crystal; system; functional; remark; result
Nd-doped polar orthorhombic HfO2 (Pca2₁) with Nd on 6.25% of cation sites and charge-compensating vacancies on 1.56% of O sites; (001) film, 0% biaxial strain, Hf30Nd2O63 SQS cell, single domain, axis 1 = long axis, axis 3 ∥ P (fluorite reference); r2SCAN; not checked against measurements; effective thin-film piezoelectric coefficient d33,f (substrate-clamped, along the surface normal) -3.62 pm/V
Ba-doped polar orthorhombic HfO2 (Pca2₁) with Ba on 6.25% of cation sites and charge-compensating vacancies on 3.12% of O sites; (111) film, 0% biaxial strain, Hf30Ba2O62 SQS cell, single domain, axis 1 = long axis, axis 3 ∥ P (fluorite reference); r2SCAN; not checked against measurements; effective thin-film piezoelectric coefficient d33,f (substrate-clamped, along the surface normal) -4.79 pm/V
wurtzite Zn0.67Mg0.33O with Sc on 12.5% of the cation sites and compensating vacancies on 6.25% of the cation sites; stress-free, one quasi-random Zn23Mg16Sc6O48 cell, single domain; HSE06; "the same calculation in r2SCAN+rVV10 missed its lab check; functionals disagree widely"; effective piezoelectric coefficient d33,f of a clamped film along c 18.78 pm/V
wurtzite GaN with Cr on 4.17% of the cation sites; stress-free, one quasi-random Ga46Cr2N48 cell, single domain; r2SCAN; "the same calculation in r2SCAN+rVV10 missed its lab check; the gap is narrow, which makes responses unsure"; effective piezoelectric coefficient d33,f of a clamped film along c 2.10 pm/V
polar Pca2₁ phase of ZrO2 with 3.12 cat.% Ba and 3.12 cat.% Mo; zero stress, single Zr30BaMoO64 SQS, single domain, axis 1 ∥ long axis, axis 3 ∥ P (fluorite reference); LDA; not checked against measurements; effective piezoelectric coefficient d33,f of a clamped film along c -6.64 pm/V